DFT results

SiCO$_4$ (P1)
functional: r2SCAN meta-GGA
average ε$_∞$: 2.358
direction-averaged n(0): 1.536

Rb$_2$MoCl$_4$Br$_2$ (I4/mmm), on the lattice of Cs2MoCl4Br2
functional: DFT (PBEsol)
electronic DOS in a window of about ±0.2 eV centered on the Fermi energy: 0.678 states/eV per atom
spin polarisation near the Fermi level: 100 %
maximum atom-resolved spin moment: 1.435 μB

Ga2Te2Se (I41md)
functional: vdW-DF3-opt2
cell volume per atom: 34.0 Å³/atom

Zr$_2$VAl$_3$ (R$\bar{3}$m), -1.2% uniaxial strain along [0001]
functional: HSE06 hybrid DFT
magnetization M: 0.30 μB per atom

CrRh$_2$ (P6$_3$/mmc), -1% biaxial strain in the (11-20) plane
functional: SCAN+rVV10
cell volume per atom: 12.6 Å³/atom

TlSbTeO$_6$ (P312)
functional: MACE-MPA-0 (machine-learned potential)
E$_{form}$: -1.34 eV per atom

Ca$_3$HfZr$_2$Bi$_6$ (C2/m)
functional: HSE06 hybrid DFT
electronic DOS in a window of about ±0.4 eV centered on the Fermi energy: 0.200 states/eV per atom
CaZrBi$_2$–CaHfBi$_2$ mixing energy (R$\bar{3}$m endmembers as reference): 0.109 meV per atom

BaYAuTe3 (Cmcm), on the lattice of BaLaAuTe3
functional: HSE06 hybrid DFT
⟨d$_{NN}$⟩: 2.980 Å
⟨d⟩ from the Y site to its 6 NNs: 3.152 Å

CsAg$_2$Br$_3$ (Immm)
functional: r2SCAN meta-GGA
direction-averaged hole mass m$_h$ (harmonic mean): 0.836 m_e

Y$_2$Pt$_3$Zn (R$\bar{3}$m)
functional: HSE06 hybrid DFT
calculated energy band gap: 0.00 eV

FeCo$_2$AlC (P4/mmm)
functional: r²SCAN+SOC
magnetization M: 0.79 μB per atom

Mg$_3$AlGaS$_6$ (R3m)
functional: BLYP
remark: doubtful: the gap is so narrow that the bands may be inverted
direction-averaged hole mass m$_h$ (harmonic mean): 0.627 m_e

Li$_2$SrI$_4$ (C2/m), on the lattice of Li2CaI4
functional: GW (G0W0 from r²SCAN)
calculated direct band gap: 6.427 eV

MgGe2S2Se (I4/mmm)
functional: DFT (PBEsol)
Im(ñ) at 193 nm: 1.967

WRh$_5$Al$_4$ (P4/mmm)
functional: DFT (PBEsol)
remark: without LO-TO splitting
highest-frequency Γ mode without LO–TO splitting: 410 cm-1

BaSr$_2$Pb$_3$Se$_4$S$_2$ (C2)
functional: DFT (PBEsol)
E$_{form}$: -1.30 eV per atom

Sr$_2$AlAsO$_6$ (Fm$\bar{3}$m), +2% uniaxial strain along [111]
functional: HSE06 hybrid DFT
calculated energy band gap: 3.09 eV

Hf2ScN (P63/mmc), +2.4% uniaxial strain along [11-20]
functional: PET-OMAD-S (machine-learned potential)
cell volume per atom: 17.4 Å³/atom

CaMg$_2$NBi (P4/mmm), on the lattice of CaMg2NSb
functional: MN15
calculated direct band gap: 1.753 eV
median optical transition energy: 5.343 eV

SrPd5 (P6/mmm)
functional: PET-OMAD-S (machine-learned potential)
shear modulus (VRH average): 54.35 GPa
Hill Young's modulus E$_H$: 142.5 GPa
stiffness matrix element C11: 179.1 GPa
stiffness matrix element C12: 82.88 GPa
stiffness matrix element C13: 95.65 GPa
stiffness matrix element C33: 239.8 GPa

Ba$_2$TcH$_7$ (Cm)
functional: DFT (PBEsol)
shear modulus (VRH average): 13.31 GPa
Hill Young's modulus E$_H$: 35.74 GPa
Poisson's ratio (Hill): 0.343
longitudinal sound speed in the polycrystalline material: 3.484 km s⁻¹
transverse acoustic velocity v$_T$ in polycrystalline form: 1.703 km s⁻¹

CaY$_2$Te$_3$ (P$\bar{3}$m1)
functional: SevenNet-l3i5 (machine-learned potential)
E$_{form}$: -1.43 eV per atom

LaTiSiGe$_2$ (I$\bar{4}$m2)
functional: HSE06 hybrid DFT
electronic DOS in a window of about ±0.2 eV centered on the Fermi energy: 0.490 states/eV per atom

SrCaAu$_2$P$_2$ (Imm2)
functional: DFT (PBEsol)
E$_{form}$: -0.93 eV per atom